Calculated properties

SrHf4(AsO4)6 in R-3, rhombohedral; r2SCAN with spin–orbit coupling; spin-orbit-induced spin splitting in the valence band: 0.00 meV; valence-band spin-splitting strength αv: 0.00 eV Å; spin-orbit-induced spin splitting in the conduction band: 0.00 meV; CB spin-splitting coefficient α: 0.00 eV Å
LiPaI6 (lithium protactinium iodide) in C2, monoclinic; r2SCAN with spin–orbit coupling; spin-orbit-induced spin splitting in the valence band: 2 meV; valence-band spin-splitting strength αv: 0.05 eV Å; spin-orbit-induced spin splitting in the conduction band: 2 meV
Rb2Na2OsO6 (rubidium sodium osmium oxide) in C2/m, monoclinic; r2SCAN with spin–orbit coupling; spin-orbit-induced spin splitting in the valence band: 0.00 meV; valence-band spin-splitting strength αv: 0.00 eV Å; spin-orbit-induced spin splitting in the conduction band: 0.00 meV; CB spin-splitting coefficient α: 0.00 eV Å
C4H4N4O in P21/c, monoclinic; r2SCAN with spin–orbit coupling; spin-orbit-induced spin splitting in the valence band: 0.00 meV; valence-band spin-splitting strength αv: 0.00 eV Å; spin-orbit-induced spin splitting in the conduction band: 0.00 meV; CB spin-splitting coefficient α: 0.00 eV Å
AlTe in P-3m1; r2SCAN with spin–orbit coupling; spin-orbit-induced spin splitting in the valence band: 0.00 meV; valence-band spin-splitting strength αv: 0.00 eV Å; spin-orbit-induced spin splitting in the conduction band: 0.00 meV; CB spin-splitting coefficient α: 0.00 eV Å
AsTeAt in P3m1, trigonal; r2SCAN with spin–orbit coupling; spin-orbit-induced spin splitting in the valence band: 130 meV; spin-orbit-induced spin splitting in the conduction band: 400 meV; CB spin-splitting coefficient α: 4.0 eV Å
Na3Ti2O2(PO4)2F in Fmm2; r2SCAN with spin–orbit coupling; spin-orbit-induced spin splitting in the valence band: 0.00 meV; spin-orbit-induced spin splitting in the conduction band: 0.00 meV
intermetallic Cs2LiScBi2 in Ibam, orthorhombic; r2SCAN with spin–orbit coupling; spin-orbit-induced spin splitting in the valence band: 0.00 meV; valence-band spin-splitting strength αv: 0.00 eV Å; spin-orbit-induced spin splitting in the conduction band: 0.00 meV; CB spin-splitting coefficient α: 0.00 eV Å
KCu4AsS4 in P21, monoclinic; r2SCAN with spin–orbit coupling; spin-orbit-induced spin splitting in the valence band: 41 meV; valence-band spin-splitting strength αv: 0.36 eV Å; spin-orbit-induced spin splitting in the conduction band: 0.00 meV; CB spin-splitting coefficient α: 0.07 eV Å
BaGaIO6 in P312, trigonal; r2SCAN with spin–orbit coupling; spin-orbit-induced spin splitting in the valence band: 29 meV; spin-orbit-induced spin splitting in the conduction band: 0.00 meV
Bi6ZnO7(PO4)2 in C2, monoclinic; r2SCAN with spin–orbit coupling; spin-orbit-induced spin splitting in the valence band: 5 meV; spin-orbit-induced spin splitting in the conduction band: 5 meV
FrLiMgTe2 (francium lithium magnesium telluride) in I-4m2, tetragonal; r2SCAN with spin–orbit coupling; spin-orbit-induced spin splitting in the valence band: 28 meV; spin-orbit-induced spin splitting in the conduction band: 0.00 meV
K4MgW3O12 (potassium magnesium tungsten oxide) in P-1, triclinic; r2SCAN with spin–orbit coupling; spin-orbit-induced spin splitting in the valence band: 0.00 meV; valence-band spin-splitting strength αv: 0.00 eV Å; spin-orbit-induced spin splitting in the conduction band: 0.00 meV; CB spin-splitting coefficient α: 0.00 eV Å
Ta3SBr6Cl in P3m1; r2SCAN with spin–orbit coupling; spin-orbit-induced spin splitting in the valence band: 11 meV; valence-band spin-splitting strength αv: 0.08 eV Å; spin-orbit-induced spin splitting in the conduction band: 20 meV; CB spin-splitting coefficient α: 0.13 eV Å
Y2O2(CN2) in P63/mmc, hexagonal; r2SCAN with spin–orbit coupling; spin-orbit-induced spin splitting in the valence band: 0.00 meV; valence-band spin-splitting strength αv: 0.00 eV Å; spin-orbit-induced spin splitting in the conduction band: 0.00 meV; CB spin-splitting coefficient α: 0.00 eV Å
KSrAs in Pnma; r2SCAN with spin–orbit coupling; spin-orbit-induced spin splitting in the valence band: 0.00 meV; valence-band spin-splitting strength αv: 0.00 eV Å; spin-orbit-induced spin splitting in the conduction band: 0.00 meV; CB spin-splitting coefficient α: 0.00 eV Å